Within r2SCAN meta-GGA, intermetallic ReIr [P-6m2, no. 187] is found to have an avg. Bader vol. (Re) of 13.7 Å3 and an avg. Bader vol. (Ir) of 15.0 Å3.
Within r2SCAN meta-GGA, intermetallic YMgSn [I4/mmm, no. 139] is found to have an Y 4d projected DOS at the Fermi level (states/eV per Y atom) of 0.60, a Sn 5s projected DOS at the Fermi level (states/eV per Sn atom) of 0.010 and a Sn 5p projected DOS at the Fermi level (states/eV per Sn atom) of 0.23.
Within r2SCAN meta-GGA, LaRh2Sn2 [I4/mmm] is found to have a volume-normalised absorption cross-section of a small spherical particle in water over 400–700 nm of 19 μm²/μm³ and a volume-normalised absorption cross-section of a small spherical particle in water over 700–1350 nm of 7.4 μm²/μm³.
Within r2SCAN meta-GGA, barium ruthenium boride (BaRu2B2) [I4/mmm, no. 139] is found to have a reflectivity (450 nm) of 36 %, a reflectivity (550 nm) of 38 %, a reflectivity (633 nm) of 38 % and a reflectivity (650 nm) of 38 %.
Within r2SCAN meta-GGA, LaRhAl5 [P4/mmm] is found to have a hyperbolic bandwidth of 0.00 eV and an interband ε_2 averaged over 800–2500 nm of 24.
Within r2SCAN+rVV10, CH7N3O4S [P21/c, no. 14] is found to have a formation energy of -0.8 eV per atom.
intermetallic Pd5ZnAl4 [P4/mmm, no. 123] was studied in r2SCAN meta-GGA, where its imaginary dielectric function ε_2 (interband only) at 3 eV equals 6.0 and its imaginary dielectric function ε_2 (interband only) at 5 eV equals 5.5.
Within r2SCAN meta-GGA, intermetallic NiIr3 [Cmmm, no. 65] is found to have a V_zz(Ni) of 1.21 ×10²¹ V/m², an EFG asymmetry parameter η at the Ni site of 0.67, an abs(C_Q) for Ni of 4.72 MHz and a maximum nickel nuclear quadrupole resonance (NQR) frequency of 2.53 MHz.